Simulation summary

## bismuth (Bi), slab cut parallel to the (11-20) plane, about 12 Å thick, with In for the outermost Bi
PBE results
vacuum work function: 3.78 eV

## Pd3In, slab cut parallel to the (100) plane, about 8 Å thick ({110} on the underlying tetragonal axes), with Ta for the outermost In
PBE results
vacuum work function: 4.42 eV

## IrAl, (110) film, about 11 Å thick
MS2 results
vacuum work function: 5.15 eV

## CaAg (space group Cmcm), (100) surface, 4.0 Å film
LDA results
vacuum work function: 2.44 eV

## TiCo2Hg (space group Fm-3m, No. 225), (110) surface plane, 6.4 Å film
RPBE results
vacuum work function: 3.72 eV

## TiTaSi4 (space group Amm2, No. 38), (010) surface plane, 7.1 Å film
PBEsol results
vacuum work function: 4.70 eV

## fcc iron, (001) surface plane, 7.0 Å film
PBE results
remark: not the ground state
vacuum work function: 4.72 eV
observed: Fe (γ, Fm-3m): work function = 4.31 eV (thermionic)

## WGeSi, slab cut parallel to the (110) plane, about 14 Å thick
LDA results
vacuum work function: 4.63 eV

## Ru2B3 (space group P63/mmc, No. 194), (10-10) surface plane, 7.5 Å film
PBEsol results
vacuum work function: 5.13 eV

## GaAl2 (space group C2/c, No. 15), (001) surface plane, 11.5 Å film
MS2 results
vacuum work function: 4.17 eV

## β-silver telluride, (001) surface plane, 15.2 Å film
PBEsol results
vacuum work function: 4.21 eV

## fct CoPt, (110) surface plane, 3.8 Å film
PBEsol results
vacuum work function: 5.29 eV